Computed values

With HSE06@PBE, we obtain for an isolated sheet of GeS (-0.5% biaxial strain in its plane) a conduction band minimum below the vacuum level of 3.11 eV.
With PBEsol, we obtain for an isolated sheet of ordered In0.5Ga0.5S (remark: doubtful) a conduction band minimum below the vacuum level of 4.50 eV.
With r2SCAN+D4, we obtain for an isolated sheet of GaS (-1.2% biaxial strain in its plane) a conduction band minimum below the vacuum level of 3.43 eV.
With HSE06@PBE, we obtain for an isolated sheet of WSeTe (+0.75% uniaxial strain along a shortest lattice vector) (remark: doubtful) a conduction band minimum below the vacuum level of 3.51 eV.
With RPBE, we obtain for an isolated sheet of Ti2N2FBr (remark: doubtful) a conduction band minimum below the vacuum level of 5.66 eV.
With PBE, we obtain for an isolated sheet of GeSe (+1% uniaxial strain in its plane, at right angles to a shortest lattice vector) a conduction band minimum below the vacuum level of 3.36 eV.
Calculations on an isolated sheet of ordered In0.5Ga0.5NbS2Se2 (on the lattice of ScInNb2S4Se4) with HSE06 (remark: doubtful) yield a conduction band minimum below the vacuum level of 5.32 eV.
Calculations on a sheet of As2Se3 (on the lattice of As2S3) with PBEsol yield a conduction band minimum below the vacuum level of 3.83 eV.
Calculations on an isolated sheet of Hf3SnS8 with PBE yield a conduction band minimum below the vacuum level of 6.43 eV.
With r2SCAN, we obtain for an isolated sheet of ordered GaTe0.25Se0.25S0.5 (+1% biaxial strain in its plane) (remark: doubtful) a conduction band minimum below the vacuum level of 4.14 eV.
With HSEsol, we obtain for a sheet of ZnCl2 (on the lattice of NiCl2) a conduction band minimum below the vacuum level of 2.37 eV.
With PBE0@PBE, we obtain for an isolated sheet of In3Al2GaSe4Te2 (+3% uniaxial strain along a shortest lattice vector, other dimensions held) a conduction band minimum below the vacuum level of 3.57 eV.